We ran r2SCAN on HSE06 geometries on the N_i-N_i associate in gallium(III) nitride (charge +1, spin 1/2, about C1 symmetry, nucleus: Ga with 4 N at 1.85 to 2.01 Å and 2 Ga at 2.72 to 2.73 Å, 1.85 Å from the atom with the most spin) (remark: the sign means little, as η is near 1) and found that its quadrupole coupling eQVzz/h of ⁶⁹Ga is 52.7 MHz.
We ran r2SCAN on HSE06 geometries on the Zn_Ga-Zn_Ga associate in indium gallium zinc oxide (#10) (Ga and Zn ordered in rows, charge -1, spin 1/2, about Cs symmetry, nucleus: Ga with 5 O at 1.88 to 2.03 Å, 4.0 Å from the atom with the most spin, mean of 2 alike) and found that its quadrupole coupling eQVzz/h of ⁶⁹Ga is -3.36 MHz and its net spin on the atom (in its Voronoi cell) is 0.000 electrons.